Simulation summary

[r²SCAN+rVV10] bare monoclinic HfO2(-111), surface O atom (bonded to 2 Hf, and to Ga of the adsorbate; level with the adsorbate-free surface's top heavy atom) beside the adsorbed product of the step GaEt3 → GaEt2* + Et*, coverage 0.76 per nm² (remark: the product may have lower forms): shortest bond length O-Hf = 2.03 Å, longest bond length O-Hf = 2.17 Å, bond length O-Ga (to the adsorbate) = 1.91 Å